DD-PBE0 on HSE06 geometries predicts that the P_Si–C_O complex in α-quartz silicon(IV) oxide (spin-1 center in the +1 charge state, symmetry close to C1) has an integrated spin density summed over all C sites of 1.71 electrons, an integrated spin density summed over all O sites of 0.21 electrons, an integrated spin density summed over all P sites of 0.06 electrons and an integrated spin density summed over all Si sites of 0.02 electrons.
DFT-r2SCAN predicts that an O atom (bonded to 2 In and 1 Ga; 3.91 Å from the defect) at an O vacancy holding two H (charge +2; as one H on metal and a hydroxyl; the missing O was bonded to 4 In; nearest metals In at 2.1 Å, In at 2.2 Å, In at 2.3 Å, In at 2.7 Å and In at 3.6 Å) in amorphous In-Ga-Zn oxide (In:Ga:Zn = 4:1:1) (remark: such values missed their lab check; a learned potential made the glass; includes a lasting rearrangement of the glass) has a ¹⁷O quadrupolar coupling constant C_Q of 3.73 MHz and an electric field gradient asymmetry parameter of 0.53.
DFT-r2SCAN predicts that an O atom (bonded to 3 In and 1 Zn; 2.79 Å from the defect) at an O vacancy (charge +2; the missing O was bonded to 4 In; nearest metals In at 2.3 Å, In at 2.4 Å, In at 2.5 Å, In at 2.6 Å and In at 3.6 Å) in amorphous In-Ga-Zn-O (In:Ga:Zn = 3:1:1) (remark: not checked against measurements; a learned potential made the glass; without the cell's charged background, about 0.2 eV higher per unit of positive charge; with the core hole its sign may differ) has an O 1s BE shift (initial state only) vs. mean O BE of the defect-free film of 0.57 eV and an O 1s binding energy shift in the initial-state approximation, relative to the same atom without the defect of 0.63 eV.
r2SCAN on r2SCAN+rVV10 geometries gives a C atom (bonded to 2 O and C, and to Rh of the surface) of intact adsorbed CF3COOH on Rh(111) (clean surface) (coverage 1.01 × 10¹⁴ cm⁻²) an atoms-in-molecules (AIM) charge on C in the ground state of 1.04 e, a Bader charge on C in the core-hole state, including the charge of the hole of 0.10 e and a gain in QTAIM electron population of the adsorbate due to the core hole (exaggerates the charge transfer) of 0.83.
harmonic transition-state theory on RPBE//rev-vdW-DF2 gives CH₂CNCH(ads) → CH₂CNC(ads) + H(ads) on Al-terminated RuAl(100) (remark: the program warned about an electronic state; the barrier may be far too high, as the path may not begin at the reactant's lowest pose) a log10 k_f(200 °C) in s⁻¹ of 0.3, a log10 k_f(300 °C) in s⁻¹ of 2.7, a log10 k_f(400 °C) in s⁻¹ of 4.4 and a log10 of the site-normalized backward rate constant in s⁻¹ at unit coverages, 300 °C of 7.1.
PBE0-D3(BJ)//ωB97X-D3(BJ) gives the reaction WO₂(NH₂)₂(g) + e⁻ → WO(NH₂)₂⁺(g) + O⁻(g) + e⁻ (remark: not checked against measurements) a thermodynamic threshold (T = 0 K) of 12.77 eV.
transition-state theory on rev-vdW-DF2//r2SCAN+rVV10 (no better than guessing on published processes) predicts that the initial uptake of dichlorobis(cyclopentadienyl)hafnium after the inhibitor (dimethylamino)trimethylsilane (100 Pa; a full layer wherever it stays) on clean Ru(0001) vs. amorphous HfO₂ with 6.7 OH/nm² (precursor pressure of 10 Pa) (remark: this method missed its lab check on sticking probabilities; first steps on ideal surfaces, not a film's selectivity; one patch of a glass that a learned potential made; this approach missed its lab check on selectivity; uptake on HfO2 is rough; uptake on Ru(0001) may be too high) has a log10(R_Ru(0001)/R_HfO₂) for uptake at 150 °C of 20.6 and a log10(R_Ru(0001)/R_HfO₂) for uptake at 250 °C of 16.1.
rev-vdW-DF2 on r2SCAN+rVV10 geometries predicts that the reaction P-O + H2O → P-OH + H-O of one molecule with one P-O bond in borophosphosilicate glass (BPSG) with 3 B and 2 P atoms per 14 Si atoms (Si₂₈B₆P₄O₇₅ cell) (for cleavage of an individual 1.57 Å P–O bond chosen for a low-lying transition state, target P bearing 4 O, departing O shared by 1 P and 1 Si, bridging angle 128°) (remark: barely checked against measurements; the glass is a bond-switching model; probably about 0.2 eV too low, to judge by coupled cluster on molecules; the highest of 2 saddles; the H passes by way of another atom; a higher saddle may lie on the way) has a reaction barrier measured from the free molecule and the empty glass of 0.81 eV and an activation energy relative to the molecule's lowest-energy state next to the bond of 1.21 eV.
ωB97M-V//ωB97X-D3(BJ) predicts that gaseous IrCp(SMe2) (name: (cyclopentadienyl)(dimethyl sulfide)iridium) (remark: a ground state's spin is unsure) has a ΔE_relax (cation, neutral geometry → cation geometry) of -0.43 eV and an energy of the optimised anion relative to the vertically formed anion of -0.53 eV.
DFT-r2SCAN gives polar orthorhombic (Pca21) Hf0.5Zr0.5O2 with Cd on 3.12% of the cation sites and compensating vacancies on 1.56% of the O sites (stress-free, one quasi-random Zr16Hf15CdO63 cell, uniform polarization reversal with oxygen crossing the cation planes, through Pbcm) (remark: the same calculation in r2SCAN+rVV10 missed its lab check; real films switch at far lower fields) an intrinsic coercive field from the maximum slope of the switching path, forward of 17.0 MV/cm and an intrinsic coercive field from max. dE/dP along the path, backward switching of 17.1 MV/cm.
DFT-r2SCAN gives amorphous In₂O₃ containing an H_i defect (charge +1 (hydroxyl), O–In bond lengths 2.18, 2.20 and 2.25 Å, H to next O 2.46 Å) (remark: a learned potential made the glass; this method's wavenumbers just missed their lab check) a harmonic ν(O-H) of 3652 cm^-1, an oxygen–hydrogen bond length of 0.972 angstrom and a Bader charge on H of 0.59 e.
RPBE predicts that Re segregated at the Σ5 (310)[001] symmetric tilt grain boundary in bcc Mo (one impurity atom per 0.78 nm²) (remark: only its sign in r2SCAN was checked against measurements) has a change in Griffith work of interfacial separation per solute atom (Rice-Wang, negative if embrittling), solute kept at the site where cleavage finds it of 0.20 eV.
ωB97M-V//ωB97X-D3(BJ) gives gaseous Mn(CO)⁻ (anion of: carbonylmanganese) (remark: spin-contaminated) a ground-state multiplicity of 5.
ωB97M-V/SMD//B3LYP-D4 predicts that Ge(GeH₃)₂(OH)-SiH₃ (solvent: water) (before the bond indicated by the dash is attacked) has a Wiberg bond index of the Ge–Si bond to the leaving group of 0.97, a partial charge on the central Ge from IAO population analysis of 0.42 e, an IAO-derived partial atomic charge on the Si being displaced of 0.44 e, a HOMO eigenvalue of -8.984 eV and an E_LUMO (possibly a diffuse state) of 0.911 eV.
DD-r2SCAN predicts that Os_Hf in monoclinic hafnium(IV) oxide (M_tot = 1 μ_B at q = -1, M_tot = 0 μ_B at q = -2) has a mass-weighted structural difference ΔQ = (Σ m_i ΔR_i²)^½ between charge states -1 and -2 of 3.65 amu^½ Å and a maximum atomic displacement between charge states -1 and -2 of 0.19 angstrom.
RPBE on r2SCAN geometries predicts that Zn_Ti in tetragonal titanium trialuminide [I4/mmm] (remark: not checked against measurements) has a Zn impurity formation energy, referenced to bulk Zn and bulk Ti of 2.25 eV.
DFT-r2SCAN gives gallium-doped wurtzite AlN (16.7% of cation sites) (unstressed, disorder represented by a single Al₄₀Ga₈N₄₈ quasirandom cell) a c-axis longitudinal speed of sound under open-circuit conditions of 10.46 km/s.
DFT-r2SCAN predicts that wurtzite AlN with 12.5% Ca and 12.5% Hf on the cation sublattice (fully relaxed, single Al₃₆Ca₆Hf₆N₄₈ SQS, single domain) (remark: not checked against measurements) has an elastic constant C11 of 300 GPa, an elastic constant C12 of 136 GPa, an elastic constant C13 of 115 GPa, an elastic constant C33 of 244 GPa and an elastic constant C44 of 94 GPa.
r2SCAN+rVV10//rev-vdW-DF2 gives SiF₂N(CH₃)₂* ⟶ SiFN(CH₃)₂* + F* at the Si-terminated (011) facet of IrSi (lattice constants b < a < c) (remark: the same calculation in rev-vdW-DF2 missed its lab check) an E_a from the adsorbed reactant of 0.71 eV.
harmonic transition-state theory on rev-vdW-DF2 gives RuO(C₆H₆)* → Ru(C₆H₆)* + O* on Ru(101̄5) (remark: this method missed its lab check on barriers; a bond is so stretched that an adsorbate may be little more than its pieces; the barrier may be too low, as DFT didn't follow the whole path) a log10 k_f(200 °C) in s⁻¹ of 10.0, a log10 k_f(300 °C) in s⁻¹ of 10.6 and a log10 k_f(400 °C) in s⁻¹ of 11.0.
r2SCAN+rVV10 predicts that the reaction OH* + CF3COOH → O2CCF3* + H2O (surface group's replacement) on (0001)-oriented α-Al₂O₃ with a hydroxylated surface, 15.3 bridge-bonded OH per nm² (surface supercell of 1.37 nm²) has a bond distance of the new Al-O bond in the product state of 1.90 angstrom.
DFT-r2SCAN predicts that an In atom (bonded to 5 O; 2.91 Å from the defect) at interstitial H (charge -1; as a hydroxyl; nearest metals Ga at 2.4 Å, Zn at 2.6 Å, In at 2.7 Å, Ga at 2.8 Å and In at 2.9 Å) in amorphous In-Ga-Zn-O (In:Ga:Zn = 3:2:1) (remark: not checked against measurements; a learned potential made the glass; it may ionize in a larger cell; metals trap two of the electrons, and in HSE06 such forms are almost never as stable as charge +1; without the cell's charged background, about 0.2 eV higher per unit of positive charge; with the core hole its sign may differ) has an In 1s BE shift (initial state only) vs. mean In BE of the defect-free film of 0.43 eV and an In 1s binding energy shift in the initial-state approximation, relative to the same atom without the defect of 0.13 eV.
RPBE predicts that the Σ49 (853)[-111] symmetric tilt grain boundary in fcc Ir (remark: the same calculation in r2SCAN missed its lab check) has an interfacial energy of the grain boundary of 1.506 J/m^2.
DFT-r2SCAN gives an O atom (bonded to 3 In and 1 Zn; 3.94 Å from the defect) at interstitial H (charge -1; as a hydroxyl; nearest metals In at 2.6 Å, In at 2.7 Å, In at 3.0 Å, Zn at 3.0 Å and In at 3.2 Å) in amorphous In-Ga-Zn-O (In:Ga:Zn = 4:2:3) (remark: not checked against measurements; a learned potential made the glass; metals trap two of the electrons, and in HSE06 such forms are almost never as stable as charge +1; without the cell's charged background, about 0.2 eV higher per unit of positive charge; with the core hole its sign may differ) an O 1s BE shift (initial state only) vs. mean O BE of the defect-free film of -0.33 eV and an O 1s binding energy shift in the initial-state approximation, relative to the same atom without the defect of -0.17 eV.